First-principles data

Calculations on the reaction Rh(acac)(cod)* → Rh(cyclo[CH2CH2CHCHCH2CHCHCH])(acac)* + H* on Rh(111) precovered with 5.1 O per nm² (1.57 nm² cell, acac: acetylacetonate, cod: 1,5-cyclooctadiene) with harmonic transition-state theory on optB88-vdW//rev-vdW-DF2 (remark: the same calculation in rev-vdW-DF2 missed its lab check on clean surfaces' barriers; any barrier to entering the layer is left out; may be too fast, as any rise to the separated fragments isn't counted) yield a log10 γ (reaction probability per gas-phase collision with the surface, no blocking by the layer, 300 °C) of 0.0.
With harmonic transition-state theory on r2SCAN+rVV10//rev-vdW-DF2, we obtain for the reaction Ru(cod)(CO)3* → Ru(CO)3* + cod* on Ru(0001) precovered with 7.5 O per nm² (1.59 nm² cell, cod: 1,5-cyclooctadiene) (remark: the same calculation in rev-vdW-DF2 missed its lab check on clean surfaces' barriers; the barrier may be far too high, as the path may not begin at the reactant's lowest pose; only an estimate, as no saddle converged; may be too fast, as any rise to the separated fragments isn't counted) a log10 γ (reaction probability per gas-phase collision with the surface, no blocking by the layer, 300 °C) of 0.0.
With harmonic transition-state theory on optB88-vdW//rev-vdW-DF2, we obtain for the reaction Ir(C2H4)2(Cp)* → Ir(C2H4)2* + (Cp)* on Ir(111) precovered with 5.0 O per nm² (supercell area of 1.61 nm²) (remark: the same calculation in rev-vdW-DF2 missed its lab check on clean surfaces' barriers; any barrier to entering the layer is left out; the saddle is mainly another motion than the bond's breaking; may be too fast, as any rise to the separated fragments isn't counted) a log10 γ (reaction probability per gas-phase collision with the surface, no blocking by the layer, 300 °C) of -4.9.
With harmonic transition-state theory on optB88-vdW//rev-vdW-DF2, we obtain for breakdown of Al(CH<sub>3</sub>)<sub>3</sub>* into Al(CH<sub>3</sub>)<sub>2</sub>* and CH<sub>3</sub>* on an Mo(321) surface carrying a preadsorbed Br layer of 6.3 atoms per nm² (supercell area of 1.11 nm²) (remark: the same calculation in rev-vdW-DF2 missed its lab check on clean surfaces' barriers; may be too fast, as any rise to the separated fragments isn't counted) a log10 γ (reaction probability per gas-phase collision with the surface, no blocking by the layer, 300 °C) of -4.4.